Q: What does PBE give for LiCrVCl6 (Pnn2)?
A: The calculated electronic band gap is 0.18 eV.